| Crystal | Space group | Case | Method | Result |
|---|---|---|---|---|
| Ba2SrO3 | Fddd | (103) surface, ending in Ba2SrO3 over Ba2SrO3 | r2SCAN | outward shift δz of outer O atoms with respect to mid-slab -0.14 angstrom; outward shift δz of outer Ba atoms with respect to mid-slab 0.04 angstrom; outward shift δz of outer Sr atoms with respect to mid-slab -0.14 angstrom |
| Rb2(OH)Br | P21/m | point defect Cl_O | r2SCAN+rVV10 with HSE06 band edges | (+/0) donor level above the valence band 3.32 eV; donor ionization energy (+/0) 1.73 eV; acceptor ionization energy (0/-) 3.63 eV; (0/-) acceptor level below the conduction band 1.42 eV |